Calculated properties

Compound; Space group; System; Functional; Remark; Result
otherwise H-terminated Si(001)-2×1; -; band of the antisymmetric deformation of SiH3 bonded to Si (4 modes per cell) at the reacting site after the step Si2H6(g) → SiH3* + SiH3* (at the two atoms of one dimer (bare Si and bare Si)), 2.4 nm² cell; r2SCAN+rVV10; the product may have lower forms; "ω_harm (intensity-weighted mean) 935 cm⁻¹; harmonic frequency with H replaced by D 670 cm⁻¹"
alpha-quartz SiO2; P3221; Zr on Si's site next to interstitial H, charge -1, C1 symmetry, local vibrational mode: the 2nd highest of 4; HSE06 at r2SCAN's lattice; -; harmonic frequency calculated in the 72-atom host supercell with one k-point 1420 cm⁻¹